DFT results

crystal	space group	functional	result
orthorhombic GeSnO3	Amm2, orthorhombic	PBE	mass density 5.720 g/cm^3; mean nearest-neighbor separation 1.985 Å; unit-cell edge length a 4.015 Å; b 5.830 Å; unit-cell parameter c 5.936 Å; average distance from the Sn site to its 4 nearest neighbors 2.040 Å
orthorhombic ordered Cd0.5Hg0.5S0.5Se0.5	Pmm2, orthorhombic	PBEsol	mass density 6.576 g/cm^3; mean nearest-neighbor separation 2.563 Å; unit-cell edge length a 4.230 Å; b 4.236 Å; unit-cell parameter c 5.976 Å; average distance from the Hg site to its 4 nearest neighbors 2.606 Å